Au(111) (clean surface), ordered monolayer of the phosphonic acid C6H6F9O3P (R-PO(OH)2 → RPO3H* + ½ H2, R = 1H,1H,2H,2H-perfluorohexyl), packing density 3.43 molecules/nm², 1 per supercell / r2SCAN+rVV10 on rev-vdW-DF2 geometries (remark: not checked against measurements; without the herringbone reconstruction) / SAM formation energy per molecule vs the unfunctionalized surface and gas-phase precursor (negative if exothermic): -1.05 eV / bare-substrate work function: 5.26 eV
α-cristobalite SiO2(101) with 4.9 single silanols per nm², reaction O-SiH2(NHtBu)* + N2O → O-SiH(NHtBu)(OH)* + N2 (oxidant's insertion; following O-H* + SiH2(NHtBu)2 → O-SiH2(NHtBu)* + tBuNH2; the grafted Si is bonded to one O of the surface), 1.63 nm² cell / rev-vdW-DF2//r2SCAN+rVV10 (remark: not checked against measurements; a lower path may exist) / activation energy Ea measured from the adsorbed state: 1.91 eV / transition-state energy relative to the separated reactants: 1.66 eV / backward activation energy from the adsorbed product complex: 5.72 eV / largest energy rise from any state to any later state along the reaction coordinate, including product desorption: 1.91 eV
amorphous multicomponent oxide with In, Ga and Zn cations in a mole ratio of 3:1:1, In atom (bonded to 5 O; 2.91 Å from the defect) at interstitial H (charge +1; as a hydroxyl; nearest metals In at 2.6 Å, Ga at 2.7 Å, In at 2.7 Å, In at 2.9 Å and In at 3.0 Å) / r2SCAN (remark: not checked against measurements; a learned potential made the glass; without the cell's charged background, about 0.2 eV higher per unit of positive charge; with the core hole its sign may differ) / initial-state In 1s core-level binding energy shift relative to the In average in the defect-free film: 0.27 eV / ΔEB(In 1s, initial state) with respect to the same site in the defect-free cell: 0.38 eV
Sb-doped anatase TiO2 (4 Sb on Ti sites and 1 Ti vacancy per 16 formula units), stress-free P1 cell, most stable atomic arrangement found, axes from the ideal anatase lattice (a ≤ b), evaluated for a single domain at 0 K with strain clamped / r2SCAN+rVV10 with PBEsol's Born charges and ε∞ (remark: this method missed its lab check) / mean static relative permittivity: 27.9 / static dielectric constant along a: 29.0 / static dielectric tensor component εbb: 36.8 / static dielectric tensor component εcc: 18.0